{"formula": "monoclinic BaSr3S2H4", "sg": "#8", "xc": "DFT-HSE06", "remark": "doubtful: it includes the strain energy of another functional's geometry", "alloy formation enthalpy from the P-3m1 parent compounds Ba2SH2 and Sr2SH2 [meV/atom]": 10.66}
{"formula": "monoclinic BaSrSH2", "sg": "#12", "xc": "TPSS", "remark": "doubtful: it includes the strain energy of another functional's geometry", "alloy formation enthalpy from the P-3m1 parent compounds Ba2SH2 and Sr2SH2 [meV/atom]": 11.57}